First-principles data

With MACE-MPA-0 (machine-learned potential), we obtain for tetragonal Al1 Ru4 Ta3 (110) (space group P4/mmm, No. 123) (slab thickness = 4.3 Å) a specific surface energy of 2.0 J/m^2. With rVV10, we obtain for monoclinic Se1 Te3 W2 (space group P2/m, No. 10) (remark: without LO-TO splitting) a highest Γ-point phonon frequency of 250 cm-1. With PBEsol, we obtain for cubic Co8 Ge3 Mn4 Si1 (space group Pm-3m, No. 221) a density of states within about 0.4 eV of the Fermi energy of 0.400 states/eV per atom, a spin polarization P close to the Fermi level of 58.19 %, a largest local magnetic moment (spin contribution) of 3.105 Bohr magnetons, a MAE (positive for easy axis) of 0.000 meV atom⁻¹, a volumetric magnetocrystalline anisotropy K_mc (positive for easy axis, negative for easy plane) of 0.000 MJ/m³ and an element-resolved orbital moment for the most magnetic element of 0.015 Bohr magnetons. With r²SCAN, we obtain for orthorhombic Ge2 Ni1 Ta5 Zr1 (space group Amm2, No. 38) a density of states within about 0.4 eV of the Fermi energy of 0.427 states/eV per atom and an excess enthalpy over a mechanical mixture of P-62m Zr6NiGe2 and P-62m Ta6NiGe2 of 37.3 meV atom⁻¹. With PBEsol+U, we obtain for a neutral Mg vacancy in Rb2MgMnF6 (space group Fm-3m) (40-atom cell) a theoretical largest energy gap near the Fermi level of 3.393 eV and a theoretical E_LUMO − E_HOMO of 0.000 eV. With rVV10, we obtain for an ultrathin sheet of monoclinic S4 Sn1 Zr1 (space group Cm, No. 8) (thickness of 2 layers) an energy of cleavage of 0.4 J/m^2. Calculations on a thin film exposing the (100) face of Cr5 Mn1 (approximately 13 Å thick, {100} in cubic notation) with r²SCAN (remark: doubtful) yield a magnetic moment of 0.6 μB per atom. With HSE06, we obtain for the Va(Y)^0 defect in tetragonal N2 Y1 Zr1 (space group P4/mmm, No. 123) (32-atom simulation cell, with respect to the elemental phases) (remark: doubtful: it includes the strain energy of another functional's geometry) a ΔE_f of 4.7 eV. Calculations on a neutral Ni vacancy (site 2 of 3) in FePt3Ni2 (space group Cmmm) (36-atom cell, from the pure elements) with r²SCAN+rVV10 (remark: doubtful: it includes the strain energy of another functional's geometry) yield a ΔE_f of 1.4 eV. Calculations on the In(i)^0 defect in monoclinic Ga3 In1 Se4 Te2 (space group Cm, No. 8) (30-atom simulation cell, with respect to the elemental phases) with HSE06 (remark: doubtful: it includes the strain energy of another functional's geometry) yield a ΔE_f of 1.9 eV. Calculations on tetragonal Cu1 Rh1 Ti1 (110) (space group I4mm, No. 107) (slab thickness = 11.1 Å) with HSE03 (remark: doubtful: it includes the strain energy of another functional's geometry) yield a specific surface energy of 2.0 J/m^2. Calculations on a neutral Ni vacancy (site 5 of 5) in VNi14Ga (space group P4/mmm) (32-atom cell) with r²SCAN+rVV10 (remark: doubtful) yield a density of states within about 0.4 eV of the Fermi energy of 0.997 states/eV per atom, a spin polarization P close to the Fermi level of -62.34 %, a net spin magnetisation per cell of 12.52 Bohr magnetons and a largest local magnetic moment (spin contribution) of 0.957 Bohr magnetons. Calculations on tetragonal Au4 In2 Sb1 Sn1 (100) (space group I4/mmm, No. 139) (slab thickness = 14.0 Å) with r²SCAN+D3(BJ)+SOC (remark: doubtful) yield a density of states within about 0.2 eV of the Fermi energy of 0.472 states/eV per atom. With r²SCAN, we obtain for hexagonal Cu1 Ga1 Zr1 (11-20) (space group P-6m2, No. 187) (slab thickness = 4.1 Å) a specific surface energy of 1.9 J/m^2. Calculations on monoclinic Br1 F2 Na1 Sn1 (010) (space group P2_1/m, No. 11) (slab thickness = 4.0 Å) with r²SCAN yield a specific surface energy of 0.1 J/m^2. With r²SCAN+rVV10, we obtain for an ultrathin sheet of monoclinic Br1 Co1 Te1 (space group C2/m, No. 12) (thickness of 5 layers) an average nearest-neighbor distance ⟨d_NN⟩ of 2.496 Å, a thickness excluding van der Waals radii of 26.87 Å and an average interlayer distance d of 6.022 Å. Calculations on the (10-10) surface of PbSnSSe (space group R-3m) (6.0 Å film) with WC yield an ionization energy of 4.8 eV. With LC-ωPBE, we obtain for orthorhombic Ag3 Se2 Ta1 Te2 (space group Cmm2, No. 35) a theoretical largest energy gap near the Fermi level of 6.416 eV and a theoretical E_LUMO − E_HOMO of 6.416 eV. Calculations on the Va(Te)^0 defect in monoclinic Se1 Sn1 Te1 Zn1 (space group Cm, No. 8) (36-atom simulation cell, with respect to the elemental phases) with r²SCAN+rVV10 yield a ΔE_f of 1.5 eV. Calculations on Sb substituting for Ir in Ba4IrO6 (space group R-3c) (1 in 4) with PET-OMat-S (machine-learned potential) yield a substitutional energy of -2.7 eV. Calculations on hexagonal Co3 Zn1 (space group P-6m2, No. 187) with MACE-MPA-0 (machine-learned potential) yield a heat of formation of 0.0 eV atom⁻¹. Calculations on the Va(Co)^0 defect (14-fold site) in trigonal Al1 Co1 Fe1 (space group P3m1, No. 156) (36-atom simulation cell, with respect to the elemental phases) with r²SCAN+rVV10 yield a ΔE_f of 1.6 eV. With PBEsol, we obtain for a thin film exposing the (10-11) face of Mo2 Ta2 W3 (roughly 11 angstroms thick, using the ordered phase's crystallographic axes, outermost tantalum atoms replaced by niobium) an average nearest-neighbor distance ⟨d_NN⟩ of 2.640 Å, a thickness excluding van der Waals radii of 10.47 Å and a separation between a replacement atom and the closest atom in the rest of the thin film of 2.543 Å. With r²SCAN, we obtain for tetragonal Li1 Mg1 Pd9 W1 (space group I4/mmm, No. 139) a heat of formation of -0.3 eV atom⁻¹. Calculations on rhombohedral As4 Cd1 In4 Se1 (11-20) (space group R3m, No. 160) (slab thickness = 4.3 Å) with SOGGA yield a theoretical bandgap energy of 1.5 eV. With PBEsol, we obtain for the Ga(Pb) defect in triclinic O8 Pb2 Ti3 (space group P-1, No. 2) (1/4 substitution) (remark: doubtful: the moment doesn't fit the electron count, so bands are partly filled on this k-mesh) a net spin magnetisation per cell of 0.626 Bohr magnetons and a largest local magnetic moment (spin contribution) of 0.112 Bohr magnetons. With HSE06, we obtain for Sr3ZnTa2O9 (space group P-3m1) a lattice constant a of 5.675 Å, a c lattice constant of 6.989 Å, a density ρ of 7.105 g/cm³, an average nearest-neighbor distance ⟨d_NN⟩ of 2.132 Å and a mean Ta–neighbor distance (6 nearest neighbors) of 1.979 Å. Calculations on the Al(Co) defect in rhombohedral Co2 La2 Si1 (space group R-3m, No. 166) (1/14 substitution) with PBEsol yield a density of states within about 0.4 eV of the Fermi energy of 1.029 states/eV per atom. With HISS+SOC, we obtain for the (110) surface of half-Heusler TiIrAs (space group F-43m) (4.2 Å film) a theoretical bandgap energy of 0.5 eV. Calculations on monoclinic Cl2 H3 Rb5 (100) (space group C2/m, No. 12) (slab thickness = 18.7 Å) with HSE03 yield an ionization energy of 3.2 eV. With PBEsol, we obtain for tetragonal Fe1 Ir4 Ru4 (space group I4/mmm, No. 139) a lattice constant a of 8.008 Å, a c lattice constant of 3.761 Å, a density ρ of 16.92 g/cm³, an average nearest-neighbor distance ⟨d_NN⟩ of 2.642 Å and a minimum interatomic distance of 2.622 Å. Calculations on hexagonal Al1 Hg3 Sr2 (space group P-6m2, No. 187) with SG4 yield a density of states within about 0.4 eV of the Fermi energy of 0.524 states/eV per atom.